Simulation summary

With r2SCAN, we obtain for Cu2InBTe4 (space group No. 82) a density of 6.13 g/cm³, an energy above competing phases of 109 meV/atom and a cohesive energy of 3.28 eV/atom.

With r2SCAN+rVV10, we obtain for the bismuth scandium selenide BiSc6Se5 (space group No. 12) a density of 5.70 g/cm³, an energy above competing phases of 53 meV/atom, a cohesive energy of 5.09 eV/atom and a states at Fermi level of 0.53 per eV per atom.